1. AgGaTeSe (I212121): r2SCAN+SOC (remark: The undoped crystal's own electrons and holes change the coefficient by 10 μV/K or more up to 10¹⁸ per cm³ at 900 K, and the second set's often at heavier doping and lower temperature too. Those values hang on the gap, and on giving electrons and holes the same relaxation time. r2SCAN usually makes a gap too narrow. HSE06 gives these bands a gap of 1.18 eV) undoped carriers of each sign (600 K) 1.1e+16 per cm³, undoped carriers of each sign (900 K) 2.5e+17 per cm³